{"compound": "Ag2ZnSiS4", "space_group": "Pc", "system": "+3% biaxial strain in the (010) plane", "method": "DFT (PBEsol)", "elastic strain energy [meV per atom]": 11.49, "average of the two in-plane principal stresses (tension taken as positive) [GPa]": 2.992}
{"compound": "YSc5AlN7", "space_group": "R3m", "system": "-3% uniaxial strain along [1-100]", "method": "MACE-MPA-0 (machine-learned potential)", "elastic strain energy [meV per atom]": 11.56, "uniaxial stress (tension positive) [GPa]": -10.89}
{"compound": "PtPd2", "space_group": "P-3m1", "system": "+3% biaxial strain in the (0001) plane", "method": "SevenNet-0 (machine-learned potential)", "elastic strain energy [meV per atom]": 24.25, "average of the two in-plane principal stresses (tension taken as positive) [GPa]": 7.403}
{"compound": "27R-SiC", "system": "-1.5% uniaxial strain along [1-100]", "method": "MACE-MPA-0 (machine-learned potential)", "elastic strain energy [meV per atom]": 3.022, "uniaxial stress (tension positive) [GPa]": -6.081}